With r2SCAN+SOC, we obtain for Sb replacing Sn (Sb_Sn) (site 2 of 4) in Sn₂GeSi₂ (P1) (1 in every 12 substituted) (remark: doubtful: it includes the strain energy of another functional's geometry) an energy of substitution of 0.62 eV.
Calculations on a neutral Mo vacancy (site 1 of 6) in TiNbMo14 (Cmmm) (32-atom cell) with r2SCAN+D3(BJ) yield an average DOS within approximately ±0.4 eV of the Fermi level of 0.646 states/eV per atom.
With DFT-r2SCAN, we obtain for a neutral Al antisite on the Y site (Al_Y) in Y₂Ni₄AlSi₃ (P4̄m2) (30-atom host supercell) an avg. 1NN radial relaxation around the defect (+ outward, − inward) of -0.027 Å and a displacement d_max of the most displaced host atom of 0.079 Å.
Calculations on a neutral Au antisite on the Cu site (Au_Cu) in AuCuIn₄ (P4/mmm) (vs. pure elements, 24 atoms/cell) with PET-OMAD-S (machine-learned potential) yield a formation energy E_f of -0.65 eV.
Calculations on Si replacing C (Si_C) in MgHf₂C (R3̄m) (1 in every 13 substituted) with DFT (LDA) yield an average DOS within approximately ±0.4 eV of the Fermi level of 0.491 states/eV per atom.
Calculations on Ag substituting for Ge (site 3 of 3) in CaGe2O5 (P-1) (1 in 8) with DFT-PBEsol yield a total magnetization of the cell of 1 μ_B and a largest single-site spin moment (m_max) of 0.292 μ_B.
Calculations on Li₂TlAsS₄ (I4̄2m) with DFT-PBEsol yield a conduction-band effective mass of 1.46 m_0.
With DFT (LDA), we obtain for Ag replacing Ni (Ag_Ni) (next to 6 Al and 7 Ni) in Ni₅Al₃ (Cmmm) (1 in every 20 substituted) an average DOS within approximately ±0.4 eV of the Fermi level of 0.465 states/eV per atom.
With TM, we obtain for Hf substituting for Sc in Cs2ScCl5 (P4/mmm) (1 in 4) (remark: doubtful: it includes the strain energy of another functional's geometry) an energy of substitution of 2.29 eV.
With LDA+U, we obtain for LiNbO3-type ZnGeO₃ (R3c) a calculated largest energy gap near the Fermi level of 2.220 eV and a calculated E_gap (HOMO-LUMO) of 2.220 eV.
Calculations on a sheet of ZrSn2S2Se4 (C2/m) (2 layers) with mTASK yield an electron affinity (EA) of 5.14 eV.
With SevenNet-l3i5+D3(BJ) (machine-learned potential), we obtain for Ca4BiAsO (Cmcm) a G_Hill of 18.34 GPa, an aggregate Young's modulus Y (VRH) of 49.24 GPa, a maximum zone-centre phonon frequency ω_max of the modelled cell of 407.1 cm⁻¹, an energy relative to the composition-weighted average of Ca₄Bi₂O and Ca₄As₂O in their I4/mmm forms of 23.14 meV/atom, a polycrystalline Poisson's ratio ν (Hill average) of 0.342 and a speed of sound (longitudinal, polycrystalline) of 4.127 km s⁻¹.
With HISS, we obtain for the (001) surface of ScBiO4 (P2/c) (10.6 Å film) an E_vac − E_VBM of 8.68 eV.
With MS-PBEl, we obtain for Bi replacing Hf (Bi_Hf) (site 3 of 3) in Hf₅N₂ (P1̄) (1 in every 20 substituted) (remark: doubtful: it includes the strain energy of another functional's geometry) an energy of substitution of 3.51 eV.
Calculations on a (110) slab of NiFe (t_film ≈ 10 Å, surface ∥ parent {110}_cubic) with DFT-PBEsol yield a net magnetic moment μ of 1.67 μ_B/atom.
With DFT-PBEsol, we obtain for a neutral Ru antisite on the Nb site (Ru_Nb) in TiNbRu₆ (P4/mmm) (vs. pure elements, 32 atoms/cell) a formation energy E_f of 0.96 eV.